First-principles data

The band of the O-H stretch of weakly hydrogen-bonded OH bonded to Si (one mode per cell) at the reacting site before the step O-H* + O-Ru(EtCp)* → (O)2Ru* + EtCpH (earlier: Ru(EtCp)(dmpd) binds at O-H and loses dmpd as Hdmpd; dmpd = 2,4-dimethylpentadienyl) on amorphous SiO₂ surface carrying 4.1 × 10¹⁴ OH/cm² (lateral cell size 1.5 nm²) was studied in r2SCAN+rVV10 (remark: such values missed their lab check in r2SCAN+rVV10; one small patch, and a learned potential made the glass), where its ν̃_harm equals 3745 cm^-1 and its harmonic wavenumber after deuteration (H → D) equals 2725 cm^-1.